First-principles data

Task: estimate the LDA result for a parallel bilayer of GaSe-type AlSe on ZrS2 sliding from AbC AbbA to AbC BccB stacking (sites lettered from the bottom, anions in capitals, strained to a common lattice) (remark: not checked against measurements; the LDA lacks long-range dispersion).
Answer: interlayer binding energy (in AbC AbbA stacking) 11.08 meV/Å²

Task: estimate the rev-vdW-DF2//r²SCAN+rVV10 result for the reaction B2H6 → H* + B2H5* (dissociative adsorption) on TiN(100) surface without adsorbates (1.16 nm² supercell) (remark: r2SCAN+rVV10 missed its lab check on barriers; a lower path may exist).
Answer: E_a from the adsorbed state 1.66 eV, energy of the transition state above the separated reactants 1.21 eV, energy barrier of the reverse step 0.39 eV and overall kinetic barrier (largest cumulative energy climb between any state and a later one) 1.66 eV

Q: What does r²SCAN ΔSCF give for an O atom (neighbours Zn at 2.12 Å (which has 4 O), In at 2.15 Å (5 O), In at 2.15 Å (6 O), In at 2.18 Å (5 O)) in amorphous In-Ga-Zn oxide (In:Ga:Zn = 10:1:1) (defect-free, quenched sample 7) (remark: not checked against measurements; a learned potential made the glass)?
A: The E_B(O 1s) − ⟨E_B(O 1s, defect-free film)⟩ is 0.31 eV.

Task: estimate the r²SCAN ΔSCF on r²SCAN+rVV10 geometries result for a Ga atom (bonded to 3 Cu of the surface) of reacted GaI3 (split into GaI (on Cu) and 2 × I (on Cu)) on pristine Cu(111) (at a coverage of 1.14/nm²) (remark: not checked against measurements; other products may be lower).
Answer: XPS chemical shift of Ga 2p3/2 vs. Ga bonded to 3 I in GaI3(g) (adsorbate-free surface work function added) -3.75 eV, Ga 2p3/2 binding-energy shift excluding final-state relaxation, with the pre-adsorption surface work function added (reference: Ga bonded to 3 I in gas-phase GaI3) -1.03 eV and final-state (FS) term of the Ga 2p3/2 CLS (ref. Ga bound to 3 I in GaI3 gas, adsorbate-free surface WF added) -2.72 eV

Q: What does transition-state theory on HSE06-D3(BJ)//r²SCAN+rVV10 with a CCSD(T) cluster correction give for the reaction O-SiI3* + H2O → O-SiI2(OH)* + HI (co-reactant's ligand exchange; following O-H* + SiI4 → O-SiI3* + HI; the grafted Si is bonded to one O of the surface) on α-cristobalite SiO2(101) with a single-silanol surface concentration of 4.9 × 10¹⁴ cm⁻² (cell area 1.63 nm²) (remark: r2SCAN+rVV10 missed its lab check on barriers)?
A: The base-10 logarithm of the forward reaction rate (s⁻¹ per vacant site) for the gaseous reactant at 1 Torr and 100 °C is -3.5, the base-10 logarithm of the forward reaction rate (s⁻¹ per vacant site) for the gaseous reactant at 1 Torr and 200 °C is -2.6, the base-10 logarithm of the forward reaction rate (s⁻¹ per vacant site) for the gaseous reactant at 1 Torr and 300 °C is -2.1, the base-10 logarithm of the forward reaction rate (s⁻¹ per vacant site) for the gaseous reactant at 1 Torr and 400 °C is -1.6, the common logarithm of the rate coefficient in s⁻¹ for reaction from the adsorbed state at T = 100 °C is -1.5 and the common logarithm of the rate coefficient in s⁻¹ for reaction from the adsorbed state at T = 200 °C is 1.2.

Q: What does PBEsol at r²SCAN's lattice give for F on C's site next to a vacancy of C in 4H-SiC (P63mc) (4H polytype, charge +2, C1 symmetry)?
A: The mean F–Si distance over 2 neighbors of the defect F atom in a 96-site cell with one k-point is 1.938 Å.

Task: estimate the r2SCAN result for an O atom (bonded to 3 In; 2.79 Å from the defect) at interstitial H (charge +1; as a hydroxyl; nearest metals In at 2.6 Å, In at 2.8 Å, In at 2.8 Å, Ga at 3.3 Å and In at 3.6 Å) in amorphous oxide of In and Ga in the atomic ratio 2:1 (remark: not checked against measurements; a learned potential made the glass; without the cell's charged background, about 0.2 eV higher per unit of positive charge; with the core hole its sign may differ).
Answer: initial-state ΔBE(O 1s) vs. the O mean in the defect-free film -0.53 eV and initial-state O 1s core-level binding energy shift relative to the same atom in the defect-free structure -0.31 eV

Q: What does transition-state theory on r²SCAN+rVV10 with PBEsol's prefactor give for a single Cl adatom on Ir(110) (remark: this method missed its lab check on barriers; the program warned about an electronic state; the slab's magnetism may be an artefact)?
A: The single-path hopping rate in the most favourable direction at 25 °C is 7.5e+07 s⁻¹, the single-path hopping rate in the most favourable direction at 100 °C is 8e+08 s⁻¹, the single-path hopping rate in the most favourable direction at 250 °C is 1.2e+10 s⁻¹ and the single-path hopping rate in the most favourable direction at 400 °C is 5.3e+10 s⁻¹.

Task: estimate the r2SCAN result for cubic PtAl2 (platinum dialuminide) (No. 225) (fluorite structure, (001)[100] shear, other stress components relaxed) (remark: past the first instability in r2SCAN).
Answer: shear stress (true) at 8.8% applied shear strain 3.29 GPa

Q: What does HSE06 ΔSCF on r²SCAN+rVV10 geometries give for a C atom (in C4F5; bonded to 2 C, and to O of the surface) of reacted hexafluorobutadiene (split into C4F5 (on O) and F (on Hf)) on amine-functionalized monoclinic HfO2(001) bearing 3.8 bridging NH2 and 3.8 bridging OH groups per square nanometer (at a coverage of 0.95/nm²) (remark: not checked against measurements; the surface is metastable, as it has a lower form; other products may be lower)?
A: The ΔE_B(C 1s) relative to C(2 C, F) in gaseous C4F6 is -3.09 eV.

Q: What does HSE06 give for monoclinic (P21/c) HfO2 with Mg on 3.12% of the cation sites and Mo on 3.12% of the cation sites (stress-free, one quasi-random Hf30MgMoO64 cell) (remark: not checked against measurements)?
A: The ε_∞ (mean) is 4.33.

Q: What does r²SCAN+rVV10 give for one H2O molecule in vitreous MgAl2O4 (remark: not checked against measurements; a learned potential made the glass; for the intact gas, which may also react with the glass; may be too low, as a cell with no path isn't counted; in some cells the gas reacts beyond the saddle)?
A: The median percolation barrier for permeation through 2 glass cells, each measured from the free gas is 2.19 eV, the ZPE-corrected permeation barrier (highest point on the lowest-barrier path through the glass, relative to the free gas, median of 2 cells) is 2.30 eV, the median diffusion activation energy E_D (2 cells, maximum along the most favourable pathway through the glass, measured from the most stable site) is 2.59 eV and the diffusion barrier including zero-point energy, from the lowest-energy site to the top of the easiest path through the glass (median over 2 cells) is 2.57 eV.

Task: estimate the rev-vdW-DF2 result for solid Zn(C8H14NO)2 (C8H14NO has SMILES CCCN=C(C)C=C(C)[O-]) (molecular solid, space group C2, 2 formula units in the primitive cell) (remark: this method missed its lab check on differences between like compounds).
Answer: ΔZPE of sublimation -5.1 kJ mol⁻¹

Q: What does r²SCAN on HSE06 geometries give for F on O's site next to Si on Zr's site in monoclinic ZrO2 (P21/c) (charge 0, spin 1/2, on the O site with 4 Zr at a mean 2.21 Å, about C1 symmetry, nucleus: O with 1 Si at 1.67 Å and 2 Zr at 2.13 to 2.20 Å, 1.67 Å from the atom with the most spin) (remark: this charge is never the stable one)?
A: The electric quadrupole interaction constant eQV_zz/h of O-17 is -2.72 MHz and the Voronoi spin population of the atom is 0.059 electrons.

Q: What does CCSD(T)//ωB97X-D3(BJ) give for the gas-phase dissociative ionization e⁻ + GaCl2(OiPr) → GaCl(OiPr)⁺ + Cl + 2 e⁻ (remark: not checked against measurements)?
A: The 0 K thermochemical limit for the reaction is 11.70 eV.

Q: What does r2SCAN give for an O vacancy near the interface of amorphous La2O3 on amorphous HfO2 (0.5 Å into the amorphous HfO2 from interface 1, at a site bonded to 2 Hf + 2 La, Fermi level at the VBM of amorphous La2O3, against O2 molecules) (remark: one site in one model; a lower structure may be missing; not checked against measurements)?
A: The formation energy (q = +2) is 0.75 eV.

Task: estimate the PBEsol on HSE06 geometries result for substitutional Co on the Ge site (Co_Ge) in rutile germanium dioxide (No. 136) (charge -2, spin 3/2, about D2h symmetry, nucleus: O with 2 Ge at 1.81 Å and 1 Co at 2.01 Å, 2.01 Å from the atom with the most spin, mean of 4 alike).
Answer: isotropic ¹⁷O hyperfine constant A_iso -19.6 MHz, axial component of the ¹⁷O hyperfine tensor, (A∥ − A_iso)/2 -3.12 MHz, electric quadrupole interaction constant eQV_zz/h of O-17 -6.82 MHz and Voronoi spin population of the atom 0.061 electrons

Q: What does r²SCAN ΔSCF on r²SCAN+rVV10 geometries give for a surface Si atom (bonded to 4 Co and 3 Si, and to Mo of the adsorbate; 1.5 Å below the adsorbate-free surface's top heavy atom) beside reacted MoOCl4 (split into Cl2MoO (on Co and Si), Cl (on Si) and Cl (on Co and Si)) on bare CoSi2(111), ending in a Si-Co-Si trilayer (coverage 0.91 per nm²) (remark: its lab check passed, but had no case like this; other products may be lower)?
A: The Si 2p3/2 BE (vs. E_F, one-point calibration to experiment) is 99.50 eV, the silicon 2p3/2 core-electron binding energy shift (ΔCEBE) from the same level in the substrate is 0.11 eV, the Si 2p3/2 CLS in the initial-state approximation, relative to the substrate peak is 0.10 eV and the final-state contribution to the Si 2p3/2 core-level shift relative to the substrate peak is 0.01 eV.

Task: estimate the r2SCAN result for Si on Ge's site next to Si on Ge's site in diamond-cubic Ge (Fd-3m) (at the measured lattice, charge 0, D3d symmetry).
Answer: Si–Si bond length at the defect (64-site supercell, single k-point) 2.372 Å and total spin moment m_spin 0 Bohr magnetons

Q: What does r²SCAN on HSE06 geometries give for substitutional Nb on the Al site (Nb_Al) in α-alumina (No. 167) (charge +1, spin 1/2, about C1 symmetry, nucleus: Nb with 6 O at 1.90 to 2.09 Å, part of the defect and with the most spin) (remark: not checked against measurements)?
A: The ⁹³Nb quadrupolar coupling constant (C_Q) is -87.8 MHz.

Q: What does HSE06//r²SCAN+rVV10 give for the reaction HCl(g) → HCl(surface, split or whole) on initially clean InP(110) with 8.2 adsorbed HCl molecules per nm² (1.47 nm² supercell) (remark: r2SCAN+rVV10 missed its lab check on metals; a rebuilt layer, which a real surface needn't reach)?
A: The coverage-averaged reaction energy, 6.1 nm⁻² → this coverage is -0.61 eV.

Q: What does r2SCAN give for an O atom (bonded to 2 In and 2 Zn; 2.82 Å from the defect) at an O vacancy holding one H (charge -1; as H on metal; the missing O was bonded to 3 In; nearest metals In at 2.1 Å, In at 2.2 Å, In at 2.3 Å, Zn at 3.1 Å and Zn at 3.2 Å) in amorphous oxide of In and Zn in the atomic ratio 1:1 (remark: such values missed their lab check; a learned potential made the glass; it may ionize in a larger cell; metals trap two of the electrons, and in HSE06 such forms are almost never as stable as charge +1)?
A: The nuclear quadrupole coupling constant C_Q of ¹⁷O is 2.02 MHz and the electric-field-gradient (EFG) asymmetry η is 0.57.

Task: estimate the r²SCAN on r²SCAN+rVV10 geometries result for a surface Ta atom (bonded to H and 3 N, and to C and Si of the adsorbate; 0.1 Å above the adsorbate-free surface's top heavy atom) beside reacted SiMe2(NMe2)2 (split into C4H12NSi (on Ta) and C2H6N (on Ta)) on bare θ-TaN(0001), ending in Ta (at a coverage of 1.12/nm²) (remark: the surface is metastable, as it has a lower form; other products may be lower).
Answer: initial-state Bader charge of Ta (no core hole) 0.89 e and Bader charge of Ta with the core hole (hole charge included) 0.25 e

Q: What does HSE06 give for Re on Mg's site in MgZnSe2 (P-4m2) (an ordered alloy) (remark: spin-orbit coupling matters here, and is left out; less sure for a partly filled d or f shell; a charge may not be stable; the host's gap may be too narrow)?
A: The ε(+3/+2) − E_v is 0.15 eV and the E_c − ε(+3/+2) is 2.80 eV.

Task: estimate the r2SCAN result for the Al-Be pair (Al_Ga–Be_Ga) in monoclinic gallium oxide (charge -1, on the Ga site with 6 O at 1.94 to 2.07 Å and the Ga site with 4 O at 1.84 to 1.87 Å, atom: Al with 6 O at 1.87 to 1.99 Å, part of the defect).
Answer: ground-state partial charge on aluminum from Bader analysis 2.53 e

Task: estimate the optB86b-vdW result for a van der Waals heterostructure of monolayer PtSe2 on polar monolayer Al2Se3 (α-In2Se3 structure) (1×1 PtSe2 on the tetrahedral side of a 1×1 polar layer strained to match, P toward PtSe2) (remark: not checked against measurements).
Answer: voltage of the top-side vacuum with respect to the bottom-side vacuum 1.590 V

Task: estimate the TASK on r²SCAN geometries result for InSb (F-43m) with C replacing 6.25% of the Sb atoms (9.0×10²⁰ cm⁻³) (non-SOC calculation, ordered array of charge-neutral dopants, undoped r2SCAN+rVV10 cell parameters) (remark: not checked against measurements).
Answer: band velocity at the Fermi surface normalized to the undoped band's (corrected for the dopant array's band folding) 0.94, retained spectral weight (unfolded band, Fermi surface) 88 %, projection of the band onto C atoms at the Fermi surface 1.4 % and pre-doping band weight on the replaced atom at E_F 4.9 %

Task: estimate the LDA on PBEsol geometries result for a random distribution of Ni on the Al sublattice of orthorhombic Ni5Al3 (No. 65) (starting from ferromagnetic order, with defects on 17% of aluminum positions, or 6.2 out of 100 sites in the crystal).
Answer: DOS at E_F 0.50 states/(eV atom)

Q: What does HSE06 give for substitutional Tc on the Mg site (Tc_Mg) in MgO (magnesium oxide) (charge +1, spin 1, about D4h symmetry, nucleus: Tc with 6 O at 2.05 to 2.12 Å, part of the defect and with the most spin)?
A: The Voronoi spin population of the atom is 1.639 electrons, the spin-up minus spin-down s occupation in the atom's PAW sphere is 0.006 electrons, the PAW-sphere p spin population of the atom is 0.004 electrons, the integrated d spin density inside the atomic PAW sphere is 1.527 electrons and the f-projected spin magnetization within the atom's PAW sphere is 0.001 electrons.

Q: What does G0W0@ωB97X-D3(BJ)//ωB97X-D3(BJ) give for gaseous SiMe2(NHMe) (name: dimethyl(methylamido)silicon) (remark: not checked against measurements)?
A: The ionization energy of occupied level 13, counted from the highest, degenerate levels grouped is 21.7 eV, the ionization energy of occupied level 14, counted from the highest, degenerate levels grouped is 22.1 eV, the ionization energy of occupied level 15, counted from the highest, degenerate levels grouped is 22.6 eV and the ionization energy of occupied level 16, counted from the highest, degenerate levels grouped is 27.2 eV.

Q: What does binary-encounter-Bethe (BEB) theory on G0W0 levels//ωB97X-D3(BJ) give for gaseous Rh(MeCp)2 (name: bis(methylcyclopentadienyl)rhodium) (remark: not checked against measurements)?
A: The total EI cross section (8 eV) is 0.707 Å², the total EI cross section (10 eV) is 2.56 Å², the total EI cross section (12 eV) is 4.78 Å², the total EI cross section (15 eV) is 9.20 Å², the total EI cross section (20 eV) is 17.4 Å² and the total EI cross section (30 eV) is 28.8 Å².

Q: What does HSE06 give for Ag on Zn's site next to a vacancy of O in wurtzite ZnO (P63mc) (charge +2, spin 1/2, about Cs symmetry, nucleus: O with 4 Zn at 1.90 to 2.08 Å, 3.02 Å from the atom with the most spin)?
A: The PAW-sphere p spin population of the atom is 0.011 electrons.